RPBE//r²SCAN+rVV10 run on bare Ru(0001) slab, reaction HCOOH → O2CH* + H* (by O-H scission), 1.01 nm² of surface per supercell (remark: r2SCAN+rVV10 missed its lab check on barriers) finished: activation barrier from the adsorbed state = 0.40 eV, ΔE_TS (vs. separated reactants) = 0.24 eV
HSE06 ΔSCF run on nitrided SiO2/Si(001), Si atom (bonded to 3 O at 1.61 to 1.62 Å and 1 S at 2.10 Å; bonded to the added S; 1.7 Å into the amorphous SiO2 from the interface) at an N dangling bond (backed by two Si) with S in place of the N (charge 0; 2.1 Å into the amorphous SiO2 from the interface) in a stack (remark: atoms' shifts narrowly missed their lab check; one small model of the interface; the frozen core made Si's shifts 12% too large in test molecules; includes this model's interface dipole) finished: binding-energy shift of the Si 2p photoemission line from its mean position in the defect-free Si interior = 3.44 eV
HSE06 run on an adatom of S on free-standing monolayer 1T-HfS2 (remark: one charge is never the lowest in HSE06 (negative U); a charge is only barely stable; such values missed their lab check) finished: transition level ε(-/2-) measured from the VBM = 1.55 eV, transition level ε(-/2-) measured down from the CBM = 0.63 eV, defect level ε(-1/-2) with respect to the vacuum level = -5.51 eV
harmonic transition-state theory on rev-vdW-DF2 run on the reaction CHCHCC* → CCHCC* + H* on Si-terminated PtSi(011) (axes b < a < c) (remark: this method missed its lab check on barriers) finished: log10 of the forward rate coefficient in s⁻¹ at 200 °C = -4.8, log10 of the forward rate coefficient in s⁻¹ at 300 °C = -1.7, log10 of the forward rate coefficient in s⁻¹ at 400 °C = 0.5, log10 k_b (s⁻¹ per site, unit coverages) at 300 °C = 4.2
transition-state theory on r²SCAN+rVV10 run on bare Mo(110) slab, reaction [C4H9S]* + Hf(NMe2)4 → NMe2* + [C4H9S]Hf(NMe2)3 (Hf(NMe2)4 = tetrakis(dimethylamido)hafnium) at a full inhibitor layer of butanethiol (bound by BuSH → C4H9S* + ½ H2; 5.9 per nm²), less one molecule per cell,, 1.54 nm² periodic slab, gas held at 10 Pa (remark: not checked against measurements; from a constrained structure, not a true saddle; with estimated vibrations) finished: log10 of the first-order pre-exponential factor for reaction of the adsorbed species in s⁻¹ at 250 °C = 9.1, lg(k/s⁻¹) for the reaction starting from the adsorbed state, 250 °C = -41.4
LAK on r²SCAN geometries run on amorphous form of InGaZnO4, Zn atom (bonded to 4 O; 3.92 Å from the defect) at an O vacancy holding one H (charge +1; as H on metal; the missing O was bonded to 1 In, 1 Ga and 2 Zn; nearest metals Ga at 2.0 Å, Zn at 2.2 Å, Zn at 2.4 Å, In at 3.0 Å and Ga at 3.1 Å) (remark: such values missed their lab check; a learned potential made the glass) finished: ⁶⁷Zn NMR quadrupolar coupling parameter C_Q = 28.4 MHz
r²SCAN ΔSCF on r²SCAN+rVV10 geometries run on hydroxylated monoclinic HfO2 (-111) facet with 2.3 terminal OH and 2.3 μ-OH groups per nm², surface O atom (bonded to Hf, and to Hf of the adsorbate; accepting an H bond from O; level with the adsorbate-free surface's top heavy atom) beside the adsorbed product of the step O-H* + Hf(OtBu)4 → O-Hf(OtBu)3* + tBuOH, adsorbate coverage of 0.76 per nm² (remark: its lab check passed, but had no case like this; the product may have lower forms) finished: O 1s core-level binding energy (CLBE, from the surface's pre-adsorption vacuum level, aligned to one measured peak) = 534.90 eV, XPS chemical shift of O 1s from the substrate component = -0.30 eV, O 1s core-level shift excluding final-state screening, relative to the same line of the substrate = -0.35 eV, final-state component of the O 1s CLS (referenced to the substrate line) = 0.05 eV
HSE06 run on Sn-site Sb in free-standing 1T-SnSe2 single layer (remark: not checked against measurements) finished: E_form of the neutral defect relative to elemental solid Sb and α-Sn = 0.93 eV
ωB97M-V/SMD//B3LYP-D4 with no outer waters run on aqueous conversion of [MoO3F2(H2O)]²⁻ (distorted octahedral, singlet) to [MoO2F2(OH)2]²⁻ (octahedral, singlet), mass-balanced with liquid-phase water (remark: not checked against measurements) finished: standard Gibbs energy difference (products − reactants) at 25 °C = 5.8 kJ mol⁻¹
HSE06 run on bixbyite Y2O3, hydrogen–nitrogen complex (H_i–N_O), lowest-energy structure taken separately for each charge (remark: the pair may not be bound; not checked against measurements) finished: transition level ε(0/2-) measured from the VBM = 4.54 eV, pressure coefficient of the energy separation from the VBM up to the (0/-2) level = 15 meV/GPa, ∂(E_CBM − ε(0/-2))/∂P = 14 meV/GPa
r²SCAN on HSE06 geometries run on alpha-quartz SiO2, selenium at the oxygen position (Se_O), q = -1, S = 1/2, approximately C1 symmetry (remark: this charge is never the stable one) finished: net unpaired spin on all oxygen atoms combined = 0.28 electrons, net unpaired spin on all selenium atoms combined = 0.22 electrons, net unpaired spin on all silicon atoms combined = 0.50 electrons
HSE06-D3(BJ)//r²SCAN+rVV10 run on LaF3(0001), ligand transfer F* + AlCl(CH3)2 → CH3* + AlFCl(CH3), which hands CH3 to a top La atom (originally bonded to 9 F), 1.33 nm² cell (remark: r2SCAN+rVV10 missed its lab check on barriers; a higher saddle may lie on the way; a lower path may exist) finished: activation energy from the adsorbed state = 2.25 eV, apparent activation barrier relative to the separated reactants = 0.24 eV, barrier for the reverse step, starting from an intermediate = 0.29 eV, overall activation energy with desorption included, taken as the largest climb from any state to a later one = 3.03 eV
harmonic transition-state theory on RPBE//rev-vdW-DF2 run on elementary step OSiO* → SiO* + O* at the Al/Ir-terminated (110) surface of IrAl (remark: a pose that displaces a surface atom is lower) finished: log10 k_b (s⁻¹ per site, unit coverages) at 300 °C = 5.1
r²SCAN molecular dynamics run on bare (100) face of W, one impact of a neutral 25 eV He atom, incident along the normal, on a line that passes 0.77 Å from W at the top and 1.23 Å from W 1.5 Å below the top, slab at 0 K (remark: not checked against measurements; one trajectory, not a mean) finished: N_broken (slab bonds, final) = 0.00
HSE06-D3//r²SCAN+rVV10 run on CF3COOH adsorbed on bare α-Al2O3(0001), coverage 0.73 per nm², intact (remark: not checked against measurements; at best metastable, as a reacted form is lower in r2SCAN+rVV10; a bond of the surface opens) finished: adsorption energy E_ads (negative = exothermic) = -1.28 eV
ωB97M-V//ωB97X-D3(BJ) run on the gas-phase ion-pair formation e⁻ + Hhfac → hfac⁺ (rearranged) + H⁻ + e⁻, parent molecule: hexafluoroacetylacetone (enol), hfac: the neutral radical of the hexafluoroacetylacetonato ligand (remark: not checked against measurements) finished: minimum energy thermochemically required for the reaction at 0 K = 13.41 eV
rev-vdW-DF2//r²SCAN+rVV10 run on otherwise H-terminated GaN(0001), reaction H2(g) + Cl* → H* + HCl(g) (exchange with a surface group; the molecule's H atom bonds to the surface group's Cl atom, and the rest of the molecule stays on the surface) at a surface Ga atom, H on 3 of every 4 surface atoms, including a neighbouring Ga, 1.05 nm² slab cell (remark: not checked against measurements) finished: adsorption energy prior to reaction, negative for binding = -0.21 eV, reaction energy ΔE, separated reactants → separated products = 1.09 eV
harmonic transition-state theory on rev-vdW-DF2 run on the reaction SiHOC(CH3)(CHC(CH3)(O))* → acac* + SiH* on Cu(111), acac: acetylacetonate (remark: this method missed its lab check on barriers) finished: log10 of the forward rate coefficient in s⁻¹ at 200 °C = 4.6, log10 of the forward rate coefficient in s⁻¹ at 300 °C = 6.0, log10 of the forward rate coefficient in s⁻¹ at 400 °C = 7.0, log10 k_b (s⁻¹ per site, unit coverages) at 300 °C = 10.4
ωB97X-D3(BJ) run on gaseous MoO2Cl(NH2)⁺, doublet, cation of: amidochlorodioxomolybdenum finished: stockholder (Hirshfeld) charge on Mo = 1.03 e, Hirshfeld charge on each O atom = -0.22 e, stockholder (Hirshfeld) charge on Cl = -0.03 e, q_Hirshfeld(NH2 ligand) = 0.43 e, integrated spin density on the Mo atom (Hirshfeld partitioning) = -0.02, Hirshfeld ρ_s per O atom = 0.03
ωB97X-D3(BJ) run on gaseous CH⁺, singlet, cation of: methylidyne finished: zero point energy (ZPE) = 0.176 eV, vibrational constant ω_e = 2841 cm-1
ωB97M-V//r²SCAN+rVV10 run on CoCp2 adsorbed on bare Si(100), with buckled dimers (p(2×2)), coverage 0.85 per nm², intact (remark: the same calculation in r2SCAN+rVV10 missed its lab check; partly dissociated, with a bond stretched by over 18%) finished: adsorption energy E_ads (negative = exothermic) = -2.33 eV
ωB97M-V/SMD//B3LYP-D4 run on the aqueous cleavage of the Al-N bond of Al(OH)2(H2O)-NHAl(OH)2(H2O) (a cluster model of AlN) by HF, 3 further explicit waters, etchant at 1 mol/L, a path on which the metal first binds the new group (remark: this method missed its lab check; the metal has fewer neighbors than in many solids, so may react far more easily than its film; the metal may hold too few waters; ωB97M-V's barriers on metals are below measured ones; forms with a further bridge, which can be much lower, were left out) finished: in vacuo electronic energy contribution to the free energy of activation at 25 °C = 75.0 kJ mol⁻¹, ΔΔG‡_solv (continuum model, 25 °C) = -26.9 kJ mol⁻¹, ZPE part of the Gibbs barrier (25 °C) = -4.4 kJ mol⁻¹, thermal enthalpy term ΔH‡_therm of the Gibbs energy of activation at 25 °C = -1.4 kJ mol⁻¹, entropic contribution (−TΔS‡) to the Gibbs free energy of activation at 25 °C = 3.5 kJ mol⁻¹
RPBE//r²SCAN+rVV10 run on amorphous Ta2O5 with 4.7 OH per nm², reaction O-H* + AlMe2Cl → O-AlMeCl* + CH4 (first ligand exchange), 1.27 nm² cell (remark: not checked against measurements; one patch of a glass that a learned potential made) finished: reaction energy ΔE, separated reactants → separated products = -2.14 eV, energy of the separated products relative to the separated reactants, at the best site found = -2.64 eV, reaction energy from separated reactants to adsorbed products, before desorption = -1.35 eV
r²SCAN+rVV10 on rev-vdW-DF2 geometries run on unmodified cobalt (0001), ordered monolayer of the phosphonic acid C8H19O3P (R-PO(OH)2 → RPO3* + H2, R = octyl), 1-molecule cell, 4.76 molecules/nm² (remark: this kind of calculation missed its lab check; such changes were mostly too negative) finished: ΔΦ = -1.89 eV
LAK run on Y2Rh3Sn5 (Cmc21), r2SCAN structure, axes a < c < b finished: specific Sharvin conductance, (111) plane = 0.468 ×10¹⁵ S/m²
RPBE//r²SCAN+rVV10 run on initially adsorbate-free anatase TiO2(101) with 1.7 × 10¹⁴ O atoms/cm² replaced, 2 Br for each O, reaction O(surface) + Br2(g) → 2 Br(surface) + 1/2 O2(g), periodic surface cell, 1.16 nm² in area (remark: not checked against measurements) finished: mean energy of reaction for building up this coverage from zero = 1.08 eV
r²SCAN+rVV10 run on Si2Cl6 adsorbed on TiN(111), with a full layer of O in the places of the next N, and H on one O in three, coverage 1.08 per nm², intact (remark: an idealized termination) finished: minimum non-bonding separation of adsorbate Cl from surface Ti = 3.92 Å, largest change in Si–Si bond distance upon adsorption = 0.030 Å, largest change in Si-Cl bond length on adsorption = 0.004 Å
RPBE//rev-vdW-DF2 run on Si2_ad → 2 Si_ad on Rh(211) (remark: not checked against measurements; an adsorbate's atoms are at most weakly bonded to each other) finished: ΔE_rxn (species adsorbed separately) = -0.23 eV
LAK + defect scattering theory run on Hf2Si (I4/mcm), substitutional N (N_Si) in the off-centre configuration (remark: not checked against measurements) finished: average residual resistivity per at.% over crystal directions, dilute limit = 16.0 μΩ cm per at.%
ωB97M-V//ωB97X-D3(BJ) run on gaseous PtO2⁺, doublet, cation of: platinum dioxide (remark: spin-contaminated) finished: ΔE_elec (quartet − doublet) = 0.53 eV
r²SCAN on r²SCAN+rVV10 geometries run on amorphous Si3N4 with NH2 and NH surface densities of 4.3 and 4.3 nm⁻², respectively, N atom (bonded to H and 2 C, and to Si of the surface; donating an H bond to N) of intact adsorbed HNMe2, adsorbate coverage of 0.86 per nm² (remark: one small patch, and a learned potential made the glass; the surface is metastable, as it has a lower form) finished: Bader effective charge of nitrogen in the ground state = -1.26 e, Bader charge on core-ionised N, counting the hole's positive charge = -1.28 e, number of electrons gained by the adsorbate on core-hole formation from Bader analysis, which overestimates the charge transfer = 0.19
HSE06 run on 3C-SiC, titanium at an interstitial site (Ti_i) (remark: a lower state may be missing; less sure for a partly filled d or f shell; this method missed its lab check) finished: transition level ε(+/0) measured from the VBM = 2.11 eV, transition level ε(+/0) measured down from the CBM = 0.12 eV